Calculated properties

compound; system; method; remark; result
thermal ALD of TiSi2 on silicon-terminated TiSi2(111) (C54 structure) with TiCl4 as the precursor followed by Si2H6 as the co-reactant; doses: 10 Pa for 2 s then 100 Pa for 10 s, with 5 s purges; a mean-field microkinetic model on rev-vdW-DF2 (worse than guessing on published processes); "this model missed its lab check; some by-products' volatility is assumed; saturation is unsure, as dense layers rebuild the surface; no growth of TiSi2; that may be false, as this functional puts deposition too far uphill"; "net Si growth per cycle at 100 °C 0.00 atoms/nm²; net Ti growth per cycle at 100 °C 0.00 atoms/nm²; net Si growth per cycle at 200 °C 0.059 atoms/nm²; net Ti growth per cycle at 200 °C 0.029 atoms/nm²; net Si growth per cycle at 300 °C 0.27 atoms/nm²; net Ti growth per cycle at 300 °C 0.14 atoms/nm²"
thermal ALD, film: WSi2, starting surface: tetragonal WSi2(112), Si-terminated, pulse sequence: W(C6H6)2, SiCl4, H2; doses: 10 Pa for 2 s then 100 Pa for 10 s then 100 Pa for 10 s, with 5 s purges; a mean-field microkinetic model on optB88-vdW//rev-vdW-DF2 (worse than guessing on published processes); "this model missed its lab check; the model has no sink for the precursor's carbon, so any that stays limits growth; some by-products' volatility is assumed; no growth of WSi2, with solid WC favoured; that may be false, as this functional puts deposition too far uphill"; "net Si growth per cycle at 300 °C 0.00 atoms/nm²; net W growth per cycle at 300 °C 0.00 atoms/nm²"